alpha-scandium, +2.25% biaxial strain parallel to (10$\bar{1}$0), zero out-of-plane strain
functional: MACE-MPA-0 (machine-learned potential)
min. optical phonon freq. at Γ (imag. as negative): 134.7 cm^-1